Computed values

Calculations on the ligand redistribution WOCl4(g) + Zn(C2H5)2(g) → WO(C2H5)Cl3(g) + Zn(C2H5)Cl(g) with CCSD(T)//ωB97X-D3(BJ) (remark: not checked against measurements) yield a reaction enthalpy at 298 K of -75.0 kJ/mol. Calculations on the dissociation of CrS3⁻ into CrS2 and S⁻ in the gas phase with ωB97M-V//ωB97X-D3(BJ) (remark: not checked against measurements; unsure, as CCSD(T) disagrees; spin-contaminated) yield a dissociation energy at 0 K of 4.37 eV. With PBEsol, we obtain for the Σ39 (752)[-111] symmetric tilt grain boundary in CsCl-type NiAl (remark: not checked against measurements; the cut leaves faces that lie above the crystal's plain ones) a work of separation of 3.12 J/m². With ωB97M-V//r2SCAN+rVV10 with a CCSD(T) cluster correction, we obtain for the etch step (*N)2SiF2 + NH3(g) → (*N)SiF2(NH2) + *NH (NH3 breaking the Si-N back bond; once the site has reacted with 1 HF; the site also has a dative bond to *NH2) on beta-Si3N4 (0001) surface bearing 6.0 NH2 and 6.0 NH per nm² (1.50 nm² slab cell) (remark: not checked against measurements; other bonds change too) a reaction energy (from the separated reactants to the product) of -0.65 eV. With DD-PBE0 on HSE06 geometries, we obtain for the V_Hf–V_O pair in baddeleyite-type HfO2 (charge -1, spin 1/2, on the O site with 3 Hf at a mean 2.08 Å, about C1 symmetry, nucleus: O with 2 Hf at 1.93 to 1.98 Å, 2.79 Å from the atom with the most spin) (remark: this charge is never the stable one) an isotropic ¹⁷O hyperfine coupling a of -9.85 MHz, an axial ¹⁷O hyperfine coupling b (A∥ = a + 2b) of -5.95 MHz, a quadrupole coupling eQVzz/h of ¹⁷O of 1.28 MHz and a net spin on the atom (in its Voronoi cell) of 0.033 electrons. Calculations on antimony atom replacing sulfur in a free-standing 2H-MoS2 monolayer with r2SCAN+rVV10 (remark: not checked against measurements) yield a formation energy when neutral (from solid Sb and α-S) of 2.55 eV. With ωB97M-V//ωB97X-D3(BJ), we obtain for the gas-phase electron-impact dissociative ionization LuBr2 + e⁻ → Br⁺ + LuBr + 2e⁻ (remark: not checked against measurements) a thermochemical threshold energy at 0 K of 15.35 eV. With r2SCAN+rVV10, we obtain for pseudomorphic Os/Pd(110) (3 atomic layers) (remark: the program warned about an electronic state; the slab's magnetism may be an artefact) a work function of 4.62 eV, a shortest distance from the first layer to substrate Pd of 2.71 Å, a Bader charge per atom of the first layer of 0.15 e, a magnitude of the top layer's Hirshfeld spin moment per atom of 0.05 μB and a top layer's d-band centre relative to the Fermi level of -1.77 eV. With ωB97M-V//ωB97X-D3(BJ), we obtain for the gas-phase dissociation TeHEt⁻ (in loosely held pieces) → TeH⁻ + C2H5 (remark: not checked against measurements) a dissociation energy at 0 K of 0.14 eV. With harmonic transition-state theory on RPBE//rev-vdW-DF2, we obtain for the reaction Al(EtCp)Cl2* → Al(EtCp)Cl* + Cl* on Al/Ir-terminated IrAl(110) a log10 of the forward rate constant in s⁻¹ (200 °C) of 8.8, a log10 of the forward rate constant in s⁻¹ (300 °C) of 9.5, a log10 of the forward rate constant in s⁻¹ (400 °C) of 10.0, a log10 of the backward rate constant in s⁻¹ (300 °C, per site at unit coverages) of 8.6 and a log10 of the reaction probability per collision from the gas (300 °C) of -0.6. Calculations on the gas-phase reaction W(OiPr)6 → WH(OiPr)5 + Me2CO with transition-state theory on ωB97M(2)//PBE0-D3(BJ) (remark: not checked against measurements) yield a log10 of the high-pressure rate constant in s⁻¹ (200 °C) of -10.4, a log10 of the high-pressure rate constant in s⁻¹ (300 °C) of -6.1 and a log10 of the high-pressure rate constant in s⁻¹ (400 °C) of -3.1. Calculations on an O atom (neighbours Ga at 1.87 Å (which has 3 O), In at 2.14 Å (6 O), In at 2.32 Å (5 O); 3.74 Å from the defect) at an O vacancy holding one H (charge -1; as H on metal; the missing O was bonded to 1 Ga and 2 Zn; nearest metals Zn at 2.0 Å, Zn at 2.0 Å, Ga at 2.1 Å, In at 2.6 Å and Ga at 3.3 Å) in amorphous In-Ga-Zn oxide (In:Ga:Zn = 5:1:3) with r2SCAN ΔSCF (remark: not checked against measurements; a learned potential made the glass; metals trap two of the electrons, and in HSE06 such forms are almost never as stable as charge +1; without the cell's charged background, about 0.2 eV higher per unit of positive charge) yield a core-level O 1s binding-energy shift (relative to its element's mean in the defect-free film) of -0.44 eV. With r2SCAN+rVV10, we obtain for the reaction H(g) + NH2* → NH* + H2(g) (abstraction by a radical) at a surface Si atom on 4H-SiC(11-20), otherwise H-terminated (neighbouring C site occupied by H, cell area 1.07 nm²) (remark: this method missed its lab check on barriers) an activation barrier (from the adsorbed state) of 0.47 eV, a transition-state energy (relative to the separated reactants) of 0.35 eV, a reverse barrier (from the adsorbed products) of 0.29 eV and an overall barrier (largest rise from any state to a later one, desorption included) of 0.47 eV. With r2SCAN + Landauer transport, we obtain for the Σ5 (210)[001] symmetric tilt CSL boundary in Cu (fcc) (remark: this method missed its lab check) a specific resistance of 0.142 fΩ m², a mean electron reflection probability of 14.1 % and a Landauer conductance per area of 0.9937 ×10¹⁵ S/m². Calculations on the gas-phase dissociative electron attachment e⁻ + GaH2(NEtMe) → GaH2 + NEtMe⁻ with r2SCAN-D4//ωB97X-D3(BJ) (remark: not checked against measurements) yield a thermochemical threshold energy at 0 K of 2.68 eV. Calculations on the gas-phase dissociative ionization e⁻ + Rh(OMe)2 → Rh(OMe)⁺ (rearranged) + OCH3 + 2 e⁻ with B2GP-PLYP-D3(BJ)//ωB97X-D3(BJ) (remark: not checked against measurements) yield a thermochemical threshold energy at 0 K of 10.08 eV. With PBEsol, we obtain for Pca2₁ HfO2 with 6.25% Al on cation sites, compensated by vacancies on 1.56% of O sites (mechanically free, single Hf30Al2O63 SQS, monodomain, long axis as 1, polarization as 3, sign of P taken from the fluorite reference) (remark: not checked against measurements) an elastic constant C44 of 70 GPa, an elastic constant C55 of 58 GPa and an elastic constant C66 of 102 GPa. Calculations on La-doped wurtzite Ga0.75Sc0.25N with La on 2.08% of cation sites (σ = 0, Ga35Sc12LaN48 SQS (one configuration), lowest path found for P reversal of 48 f.u., no constraint on the path) with HSE06 on r2SCAN+rVV10 geometries yield a calculated band gap (at the transition state) of 3.21 eV. Calculations on nitrogen incorporated in place of oxygen in an amorphous Ga-Zn-O network (Ga-to-Zn ratio of 1 to 1) (relative to half a molecule each of N2 and O2, electron chemical potential at the CBM, O site with original nearest neighbours Ga at 1.84, 1.89 Å and Zn at 1.91 Å) with HSE06 (remark: a learned potential made the glass; not checked against measurements, and a related check on crystals missed; a single hole may be bound too weakly; one site in one model) yield a formation energy (charge 0) of 4.29 eV. Calculations on B3-type ZnO with Mg at 75% cation-site occupancy (no applied stress, one SQS realization with cell contents Mg36Zn12O48) with HSE06 on r2SCAN+rVV10 geometries (remark: not checked against measurements) yield an energy relative to the wurtzite phase of 55.5 meV per formula unit. Calculations on the aqueous cleavage of the Zn-O bond of Zn(OH)(H2O)2-OZn(OH)(H2O)2 (a cluster model of an oxide of In, Ga, Zn or Sn, such as IGZO or ITO) by H2PO4⁻ (3 further explicit waters, etchant at 1 mol/L, a path on which the metal first binds the new group) with PBE0-D3(BJ)/SMD//B3LYP-D4 (remark: this method missed its lab check; no saddle was found, so a constrained structure stands in for it; includes the metal's uptake of water; the metal may hold too few waters; forms with a further bridge, which can be much lower, were left out) yield a Gibbs energy of the second transition state relative to the separated reactants (Zn-O forms, 25 °C) of -20.8 kJ/mol. With rev-vdW-DF2//r2SCAN+rVV10, we obtain for AlCl3 adsorbed on Si(111), with one CH3 on each top Si atom (coverage 0.87 per nm², intact) (remark: not checked against measurements) an adsorption energy (against half a free Al2Cl6 molecule) of 0.14 eV. With r2SCAN+rVV10, we obtain for one Ca atom on free-standing graphene with a single C vacancy (where it lands) a Bader charge of Ca of 1.44 e, a Hirshfeld moment of Ca of 0.00 μB, a net spin moment of 0 μB and a shortest Ca-C distance of 2.27 Å. With one-shot HSE06 on r2SCAN+rVV10 orbitals and geometries, we obtain for a cubic GaN (100) slab model (rock salt, Fm-3m, 4 cation layers, no substrate) (without adsorbed species) (remark: not checked against measurements; the k-mesh can miss a band edge) an ionisation energy (mean of both faces) of 5.28 eV, an electron affinity (mean of both faces) of 3.84 eV and a calculated band gap (counting any surface states) of 1.44 eV. With r2SCAN+rVV10, we obtain for a 4-layer stack of H-MoTe2 in AbA BcB CbC AcA stacking (registry given bottom first, anions in caps) a spacing between the facing atomic planes of layers 1 and 2 (from the bottom) of 3.568 Å, a spacing between the facing atomic planes of layers 2 and 3 (from the bottom) of 3.522 Å and a spacing between the facing atomic planes of layers 3 and 4 (from the bottom) of 3.568 Å. With ωB97M-V//r2SCAN+rVV10, we obtain for the ligand transfer F* + AlCl(CH3)2 → Cl* + AlF(CH3)2, which hands Cl to a top Al atom (originally bonded to 3 O and 3 F; already with 2 Cl in place of as many F) on fluorinated α-Al2O3(0001), with 15.3 F per nm² (1.37 nm² cell) (remark: not checked against measurements; a state may be metastable) a reaction energy (from the separated reactants to the separated products, in the surface's lowest form found) of 1.12 eV. Calculations on the reaction Mo(CO)4* → Mo(CO)3* + CO* on Mo(110) with harmonic transition-state theory on optB88-vdW//rev-vdW-DF2 (remark: the same calculation in rev-vdW-DF2 missed its lab check on barriers) yield a log10 of the forward rate constant in s⁻¹ (200 °C) of 11.2, a log10 of the forward rate constant in s⁻¹ (300 °C) of 11.5, a log10 of the forward rate constant in s⁻¹ (400 °C) of 11.8 and a log10 of the backward rate constant in s⁻¹ (300 °C, per site at unit coverages) of 8.0. Calculations on a C atom (in a molecule with no bond to the surface; bonded to 3 H and C; one of 3 alike) of intact adsorbed (3-aminopropyl)triethoxysilane on α-cristobalite SiO2(101) surface with 4.9 single silanol groups per nm² (coverage 0.61 × 10¹⁴ cm⁻²) with PBEsol ΔSCF on r2SCAN+rVV10 geometries (remark: not checked against measurements) yield a core-level C 1s binding-energy shift (relative to C bonded to 3 H and C in gaseous APTES) of -0.13 eV. Calculations on a Ga atom (bonded to 5 O; 3.70 Å from the defect) at interstitial H (charge -1; as a hydroxyl; nearest metals Zn at 2.4 Å, Zn at 2.5 Å, Zn at 2.6 Å, Zn at 2.8 Å and Ga at 2.8 Å) in amorphous oxide of Ga and Zn in the atomic ratio 2:1 with HSE06 on r2SCAN geometries (remark: such values missed their lab check; a learned potential made the glass; metals trap two of the electrons, and in HSE06 such forms are almost never as stable as charge +1; includes a lasting rearrangement of the glass) yield a quadrupole coupling C_Q of ⁷¹Ga of -11.8 MHz. With PBE0-D3(BJ)//ωB97X-D3(BJ), we obtain for gaseous GaCl(OEt) (name: chloro(ethoxo)gallium) (remark: not checked against measurements) a vertical ionization energy of 8.64 eV, an adiabatic ionization energy of 7.56 eV, a vertical electron affinity of 1.87 eV, an adiabatic electron affinity of 2.60 eV and an anion vertical detachment energy of 3.18 eV. Calculations on a single Mo atom adsorbed on Fe(100) with transition-state theory on RPBE (remark: the same calculation in r2SCAN+rVV10 missed its lab check on barriers; the prefactor is assumed, and may be tenfold off) yield a rate per path of exchange with a surface atom (25 °C) of 2400 s⁻¹, a rate per path of exchange with a surface atom (100 °C) of 140000 s⁻¹, a rate per path of exchange with a surface atom (250 °C) of 1.4e+07 s⁻¹ and a rate per path of exchange with a surface atom (400 °C) of 1.8e+08 s⁻¹. With ωB97X-D3(BJ), we obtain for the abstraction reaction WF6 + SiH3 → WF5 + SiH3F in the gas phase a W-F distance (reacting bond in the first reactant) of 1.84 Å, a W-F Mayer bond order (reacting bond in the first reactant) of 1.09 and a Hirshfeld charge on the W in the first reactant of 0.99 e.